Simulation summary

orthorhombic Pt5NiGe3 (space group No. 38), (010) surface plane, 17.3 Å film / DFT (r2SCAN) / average distance from each atom to its closest neighbor 2.441 Å / slab thickness between the outermost nuclei 15.38 Å / smallest interatomic separation 2.334 Å
rhombohedral LaRhCuZn (space group No. 160), (11-20) surface plane, 4.3 Å film / DFT (r2SCAN) / average distance from each atom to its closest neighbor 2.548 Å / slab thickness between the outermost nuclei 2.554 Å / smallest interatomic separation 2.436 Å
monoclinic RbK3Ga4H4 (space group No. 6) / DFT (r2SCAN) (remark: doubtful) / average distance from each atom to its closest neighbor 2.059 Å
La2Pd4InAl (space group P-3m1), (10-10) surface, 11.7 Å film / DFT (r2SCAN) / average distance from each atom to its closest neighbor 2.727 Å / slab thickness between the outermost nuclei 10.16 Å / smallest interatomic separation 2.607 Å
tetragonal Ti2MoAl (space group No. 123), (110) surface plane, 9.1 Å film / DFT (r2SCAN) / average distance from each atom to its closest neighbor 2.672 Å / slab thickness between the outermost nuclei 7.064 Å / smallest interatomic separation 2.615 Å
Au3In3Sn2 (space group Pmm2), (110) surface, 7.1 Å film / DFT-PBEsol / average distance from each atom to its closest neighbor 2.881 Å / slab thickness between the outermost nuclei 5.879 Å / smallest interatomic separation 2.746 Å
rhombohedral Ti2RhN (space group No. 166), (11-20) surface plane, 7.3 Å film / DFT (r2SCAN) / average distance from each atom to its closest neighbor 2.158 Å / slab thickness between the outermost nuclei 5.838 Å / smallest interatomic separation 1.985 Å
VPd11 (space group Cmmm), (010) surface, 11.6 Å film / DFT (r2SCAN) / average distance from each atom to its closest neighbor 2.675 Å / slab thickness between the outermost nuclei 9.667 Å / smallest interatomic separation 2.622 Å
tetragonal ZnIn8 (space group No. 139), (100) surface plane, 9.9 Å film / DFT-PBEsol / average distance from each atom to its closest neighbor 3.038 Å / slab thickness between the outermost nuclei 8.302 Å / smallest interatomic separation 2.930 Å
tetragonal WFe2Al (space group No. 123), (110) surface plane, 12.1 Å film / DFT (r2SCAN) / average distance from each atom to its closest neighbor 2.462 Å / slab thickness between the outermost nuclei 10.56 Å / smallest interatomic separation 2.343 Å
rhombohedral PdNiCu2 (space group No. 166), (11-20) surface plane, 3.9 Å film / DFT-PBEsol / average distance from each atom to its closest neighbor 2.422 Å / slab thickness between the outermost nuclei 2.725 Å / smallest interatomic separation 2.205 Å
hexagonal Hf2Fe3Sn (space group No. 194), (10-10) surface plane, 8.8 Å film / DFT-PBEsol / average distance from each atom to its closest neighbor 2.493 Å / slab thickness between the outermost nuclei 7.462 Å / smallest interatomic separation 2.099 Å
rhombohedral TiZn6 (space group No. 166), (0001) surface plane, 20.7 Å film / DFT (r2SCAN) / average distance from each atom to its closest neighbor 2.507 Å / slab thickness between the outermost nuclei 18.99 Å / smallest interatomic separation 2.428 Å
orthorhombic SrAu2SnSe4 (space group No. 23), (010) surface plane, 11.8 Å film / DFT (r2SCAN) / average distance from each atom to its closest neighbor 2.546 Å / slab thickness between the outermost nuclei 10.97 Å / smallest interatomic separation 2.437 Å
VWMoRu (space group F-43m), (110) surface, 8.7 Å film / DFT (r2SCAN) / average distance from each atom to its closest neighbor 2.569 Å / slab thickness between the outermost nuclei 6.428 Å / smallest interatomic separation 2.506 Å
orthorhombic Ta5W6Mo (space group No. 71), (001) surface plane, 13.5 Å film / DFT (r2SCAN) / average distance from each atom to its closest neighbor 2.737 Å / slab thickness between the outermost nuclei 11.33 Å / smallest interatomic separation 2.680 Å